Calculated properties

Compound & Symmetry & Functional & Result & experimental value \\
\hline
SrSnTa$_{2}$O$_{7}$ & Ima2, No. 46 & HSE06 & net magnetic moment 0.00 μB/atom & - \\
rutile (TiO$_{2}$) & - & r2SCAN+U & computed least direct gap 2.38 eV & smallest direct gap = 3.2 eV (rutile) \\